| Crystal | Symmetry | Functional | Remark | Result |
|---|---|---|---|---|
| Sr4RhTaO8 | Cmmm | r2SCAN meta-GGA | - | bulk modulus 142 GPa |
| TiTaFe2 | P4/mmm | r2SCAN meta-GGA | metallic, and in good metals electrons carry most of the heat | bulk over shear modulus 1.82; longitudinal sound speed 5.28 km/s; transverse sound speed 2.98 km/s; mean sound speed 3.31 km/s; Debye temperature 411 K; minimum lattice thermal conductivity 1.1 W/(m K) |
| CaCu3Se3 | R-3 | r2SCAN meta-GGA | - | nearest neighbours (Cu–Se) 2.42 Å; nearest neighbours (Ca–Se) 2.93 Å |
| AuAgPt | C2/m | r2SCAN meta-GGA | - | resistivity times mean free path along worst axis 13.6 ×10⁻¹⁶ Ω m² |
| Ga$_{6}$Ru$_{5}$Mn | Immm | r2SCAN meta-GGA | - | states at the Fermi level 0.27 per eV per atom |
| Sc$_{2}$SbTe | P4/mmm | r²SCAN+rVV10 | - | colour CIELAB (L*) 65; colour CIELAB (a*) 0.00; colour CIELAB (b*) -2; colour CIELAB (C*) 2 |
| Cu(NH3)2CO3 | P21/c | r²SCAN+U+rVV10 | - | mean Bader charge (Cu) 1.12 e; mean Bader charge (C) 2.34 e; mean Bader charge (O) -1.26 e; mean Bader charge (N) -1.18 e; mean Bader charge (H) 0.45 e |
| GaNi$_{2}$Y$_{5}$ | I4/mcm | r2SCAN meta-GGA | - | magnetisation 0.023 T; spin polarisation at Fermi level 6 % |
| K4Mg2PbSn | Amm2 | r2SCAN meta-GGA | - | electrons per atom (filled shells, K 3p) 6.0; band centre from the valence band top (filled shells, K 3p) -15.26 eV; electrons per atom (filled shells, Pb 6s) 1.8; band centre from the valence band top (filled shells, Pb 6s) -8.04 eV; electrons per atom (filled shells, Pb 6p) 4.0; band centre from the valence band top (filled shells, Pb 6p) -0.89 eV |
| Ir$_{2}$Mg$_{4}$B$_{3}$ | C2/m | r2SCAN meta-GGA | - | states at the Fermi level per eV per atom of its element (Ir 5d) 0.30; states at the Fermi level per eV per atom of its element (B 2p) 0.27 |
| Sn$_{2}$In$_{3}$ | R$\bar{3}$m | r2SCAN meta-GGA | - | plasma frequency 9.30 eV; rms Fermi velocity 13.7 ×10⁵ m/s; resistivity times mean free path 8.10 ×10⁻¹⁶ Ω m²; lowest plasma frequency 8.99 eV; highest plasma frequency 9.46 eV; resistivity times mean free path along best axis 7.73 ×10⁻¹⁶ Ω m² |
| Cs2TlTeSe | P21/m | r²SCAN+rVV10 | - | states at the Fermi level 0.13 per eV per atom |